The step edge parallel to [1-11] between (110) terraces of Mo (space group Im-3m, #229) (1 ML high, unreconstructed) was studied in r2SCAN+rVV10 on rescaled PBEsol geometries (remark: not checked against measurements; not resolved from the numerical error), where its step-step repulsion coefficient A (in an energy per length of A/w² for terraces of width w) equals -165 meV Å.
an O vacancy near the interface of HfO2 on GaN(0001) (2.1 Å into the amorphous HfO2 from interface 2, the N face, (000-1), of GaN against HfO2, at a site bonded to 3 Hf) was studied in TASK (remark: one site in one model; a lower structure may be missing; the same calculation in HSE06 missed its lab check), where its effective correlation energy U (charge +1) equals 0.53 eV.
Within RPBE, the tungsten adatom on the silicon/tungsten-terminated (110) face of WSi2 (C11b) (unreconstructed) (remark: not checked against measurements; its lowest form is W on Si's site plus Si adatom; this ideal face wouldn't be stable in equilibrium; may not be converged with the cell's size) is found to have an effective formation energy (against the bulk, stoichiometric crystal at 300 °C) of 1.56 eV.
Within HSE06-D3(BJ)//r2SCAN+rVV10, the reaction Sn* + 4 F* + 4 Si(CH3)3(OCH3)(g) → Sn vacancy + Sn(OCH3)4(g) + 4 SiF(CH3)3(g) at a top Sn atom (originally bonded to 6 F) on SnF4 (001) (simulation cell with a 1.65 nm² cross-section parallel to the surface) (remark: r2SCAN+rVV10 missed its lab check on which materials etch) is found to have an overall reaction energy per atom removed of 3.14 eV.
Within binary-encounter-Bethe (BEB) theory on G0W0 levels//ωB97X-D3(BJ), gaseous ZnH(OMe) (name: hydrido(methoxo)zinc) (remark: not checked against measurements) is found to have an electron-impact ionization rate coefficient (Maxwellian electrons, kT = 2 eV) of 1.8e-16 m³/s, an electron-impact ionization rate coefficient (Maxwellian electrons, kT = 3 eV) of 1.5e-15 m³/s, an electron-impact ionization rate coefficient (Maxwellian electrons, kT = 5 eV) of 9.9e-15 m³/s and an electron-impact ionization rate coefficient (Maxwellian electrons, kT = 10 eV) of 5.3e-14 m³/s.
Within LAK on r2SCAN geometries, an O atom (neighbours Zn at 1.98 Å (which has 4 O), Zn at 2.05 Å (4 O), In at 2.09 Å (4 O), In at 2.25 Å (6 O); 1.72 Å from the defect) at an O vacancy holding one H (charge 0; as H on metal; the missing O was bonded to 2 In and 2 Zn; nearest metals In at 2.0 Å, Zn at 2.1 Å, Zn at 2.3 Å, In at 2.6 Å and Zn at 2.7 Å) in amorphous In-Zn mixed oxide with a molar In-to-Zn ratio of 1:3 (remark: not checked against measurements; a learned potential made the glass; it may ionize in a larger cell; this form is never the stable one in HSE06) is found to have an isotropic ¹⁷O hyperfine coupling of -64.9 MHz, a principal ¹⁷O hyperfine value (smallest in size) of -54.9 MHz, a principal ¹⁷O hyperfine value (middle in size) of -55.4 MHz and a principal ¹⁷O hyperfine value (largest in size) of -84.5 MHz.
Mg on Hf's site next to W on Hf's site in monoclinic HfO2 (space group P21/c) (charge +1, spin 1/2, about C1 symmetry, nucleus: Hf with 7 O at 2.04 to 2.24 Å, 2.24 Å from the atom with the most spin) was studied in PBEsol on HSE06 geometries (remark: this charge is never the stable one; the isotropic part lacks core polarization), where its isotropic ¹⁷⁷Hf hyperfine coupling a equals -12.5 MHz and its axial ¹⁷⁷Hf hyperfine coupling b (A∥ = a + 2b) equals -0.35 MHz.
Within hybrid DFT (HSE06), a Ge vacancy near the SiO2/Si0.5Ge0.5(001) interface (Si0.5Ge0.5 strained to Si) (2.0 Å into Si0.5Ge0.5 from interface 2, 1 Ge/3 Si-bonded site, E_F at VBM(Si0.5Ge0.5), Ge reservoir) (remark: one site in one model; a nearby site is lower; a lower state of another sort isn't counted; the defect moves or rebonds away from this site; includes a wider rearrangement of the stack; not checked against measurements) is found to have a formation energy (charge -2) of 4.03 eV.
Within r2SCAN on HSE06 geometries, Ag_Ge in Ge-I (at the measured lattice, charge -2, spin 1/2, about Cs symmetry, nucleus: Ge with 4 Ge at 2.43 to 2.46 Å, 6.17 Å from the atom with the most spin) (remark: probably depends on the cell's size; sensitive to the k-mesh; the isotropic part lacks core polarization) is found to have an isotropic ⁷³Ge hyperfine coupling a of -5.93 MHz and an axial ⁷³Ge hyperfine coupling b (A∥ = a + 2b) of -0.87 MHz.
Within rev-vdW-DF2, an ordered monolayer of the carboxylic acid C11H5F17O2 (R-COOH → RCOO* + ½ H2, R = 1H,1H,2H,2H-perfluorodecyl) on bare CoSi2(111), ending in a Si-Co-Si trilayer (2.73 molecules per nm², 1 per cell) (remark: this kind of calculation missed its lab check; such tilts were far too large) is found to have a tilt of the tails from the surface normal of 37 degrees.
Within TASK on r2SCAN+rVV10 geometries, a ferroelectric o-phase (Pca21) HfO2 (111) layer between two grounded Ru (0001) contacts (6 cation planes thick, hcp Ru strained to fit the film, abrupt single-domain model, polarization counted from cubic fluorite, with 1/2 O removed for each outermost cation at its top interface, polarized away from the top interface) (remark: not checked against measurements) is found to have a shift of the top interface's electron barrier from the stoichiometric interface's of -0.21 eV.
An O atom (bonded to 1 In and 2 Ga; 2.58 Å from the defect) at an O vacancy with one H 2.9 Å away (charge -1; as H on metal; the missing O was bonded to 3 In; the metals nearest to the vacant site are In at 1.9 Å, In at 1.9 Å, In at 2.0 Å, Zn at 2.9 Å and Ga at 3.5 Å) in InGaZnO4 (amorphous, quench rate = 3 K/ps) was studied in LAK on r2SCAN geometries (remark: such values missed their lab check; a learned potential made the glass; metals trap two of the electrons, and in HSE06 such forms are almost never as stable as charge +1; includes a lasting rearrangement of the glass), where its quadrupole coupling C_Q of ¹⁷O equals 5.73 MHz.
the gas-phase dissociative ionization e⁻ + ZnCl2(NHMe2) → ZnCl(NHMe2)⁺ + Cl + 2 e⁻ was studied in CCSD(T)//ωB97X-D3(BJ) (remark: not checked against measurements), where its thermochemical threshold energy at 0 K equals 10.49 eV.
layered hexagonal (held flat) GaN with Zn on 25% of the cation sites and Sn on 25% of the cation sites (stress-free, one quasi-random Ga24Zn12Sn12N48 cell) was studied in DFT (PBEsol) (remark: not checked against measurements), where its energy relative to the wurtzite phase equals 334.8 meV per formula unit.
Within r2SCAN with half a core hole, an O atom (neighbours In at 2.12 Å (which has 5 O), In at 2.21 Å (5 O), In at 2.21 Å (6 O), In at 2.23 Å (6 O); 2.67 Å from the defect) at an O vacancy (charge 0; the missing O was bonded to 4 In; nearest metals In at 1.8 Å, In at 2.0 Å, In at 2.4 Å, In at 2.6 Å and In at 3.3 Å) in amorphous In-Ga oxide (In:Ga = 3:1) (remark: such values missed their lab check; a learned potential made the glass; it may ionize in a larger cell) is found to have a shift of the onset of the O K-edge absorption (relative to the same atom without the defect) of -0.46 eV and a shift of the centroid of the O K-edge absorption (relative to the same atom without the defect) of -0.13 eV.
Within harmonic transition-state theory on r2SCAN+rVV10//rev-vdW-DF2, the reaction Ni(EtCp)2* → Ni(EtCp)* + (EtCp)* on Ni/Si-terminated NiSi(111) precovered with 3.9 CH3 per nm² (1.54 nm² cell) (remark: the same calculation in rev-vdW-DF2 missed its lab check on clean surfaces' barriers; a lower path may have been missed; DFT didn't follow the whole path; may be too fast, as any rise to the separated fragments isn't counted) is found to have a log10 of the forward rate constant in s⁻¹ (200 °C) of 2.6, a log10 of the forward rate constant in s⁻¹ (300 °C) of 4.4 and a log10 of the forward rate constant in s⁻¹ (400 °C) of 5.6.
Within RPBE ΔSCF on r2SCAN+rVV10 geometries, a surface Cu atom (bonded to 8 Cu, and to In of the adsorbate; level with the adsorbate-free surface's top heavy atom; one of 2 alike) beside reacted InMe3 (split into CH3In (on Cu) and 2 × CH3 (on Cu)) on bare Cu(100) (coverage 0.99 per nm²) (remark: its lab check passed, but had no case like this; other products may be lower) is found to have a core-level Cu 2p3/2 binding energy (from the Fermi level, calibrated to one measured line) of 932.80 eV and a core-level Cu 2p3/2 binding-energy shift (relative to the substrate's own line) of -0.01 eV.
Within DFT (r2SCAN), H trapped at a vacancy of Nb in NbB2 (space group P6/mmm) (H next to 1 B) (remark: the real crystal is probably full of vacancies, unlike this ideal one) is found to have a Bader charge of H of -0.34 e and a Bader volume of H of 4.0 Å³.
the W(110)/w-Al0.75Y0.25N(0001)/W(110) capacitor in short circuit (8 cation planes thick, ordered alloy with zigzag chains of the minority cation, bcc W strained to the film, single domain) was studied in RPBE on r2SCAN+rVV10 geometries (remark: the same calculation in r2SCAN+rVV10 missed its lab check; the electrode is strained by up to 5.4%; an interface reacted; includes any change in the interface's bonding), where its change in the electron barrier on polarization switching (pointing away from the electrode minus toward it) equals -0.80 eV.
Within DFT (r2SCAN), a Si dangling bond (backed by two C and one N) with added F near the interface of nitrided SiO2 on 4H-SiC(11-20) (0.7 Å into the 4H-SiC from interface 2) (remark: one site in one model; the site was built around H, so may be tight; a lower structure may be missing; not checked against measurements) is found to have a binding energy (positive if bound) relative to interstitial F 6.8 Å into the 4H-SiC (Fermi level at the VBM of 4H-SiC) of 6.02 eV, a binding energy (positive if bound) relative to interstitial F 6.8 Å into the 4H-SiC (Fermi level at mid-gap of 4H-SiC) of 6.73 eV and a binding energy (positive if bound) relative to interstitial F 6.8 Å into the 4H-SiC (Fermi level at the CBM of 4H-SiC) of 5.20 eV.
The reaction Ga(C2H5)2* + F* + C2H6(g) → Ga(C2H5)3* + HF(g) at a top Ga atom (originally bonded to 5 F) on GaF3 in amorphous form (simulation cell with a 1.39 nm² cross-section parallel to the surface) was studied in ωB97M-V//r2SCAN+rVV10 (remark: not checked against measurements; a state may be metastable; one site of one small amorphous model), where its reaction energy of the ligand's uptake equals 1.73 eV.
the gas-phase addition reaction Ru[C(CH2)3](CO)2 + PH3 → RuH(PH2)[C(CH2)3](CO)2 (tmm: trimethylenemethane) was studied in r2SCAN-D4//ωB97X-D3(BJ) (remark: the same calculation in ωB97M-V missed its lab check on transition metals' reaction enthalpies; a species has a lower, rearranged form; a species is a high-lying triplet, not what would really form), where its reaction enthalpy at 298 K equals 55.6 kJ/mol.
the gas-phase oxidative addition Ru(acac)2(CO) + CH3CH2I → Ru(C2H5)(acac)2I(CO) (acac: acetylacetonate) was studied in ωB97X-D3(BJ), where its activation entropy at 298 K and 1 bar (from separated reactants, singlet path) equals -184.0 J/(mol K) and its zero-point contribution to the activation enthalpy (from separated reactants, singlet path) equals 1.9 kJ/mol.
An In atom (neighbours O at 2.00, 2.05, 2.09 and 2.13 Å; nearest metal Zn at 3.16 Å; 3.96 Å from the defect) at interstitial H (charge +1; as a hydroxyl; nearest metals In at 2.6 Å, In at 2.7 Å, In at 2.8 Å, In at 2.9 Å and In at 3.1 Å) in amorphous In-Zn mixed oxide with a molar In-to-Zn ratio of 5:1 was studied in r2SCAN ΔSCF (remark: not checked against measurements; a learned potential made the glass; without the cell's charged background, about 0.2 eV higher per unit of positive charge), where its core-level In 3d binding-energy shift (relative to its element's mean in the defect-free film) equals 0.14 eV.